Within DFT-PBEsol, Na2YBiTe2Se2 (space group P2/m) is found to have a formation enthalpy of -1.05 eV/atom.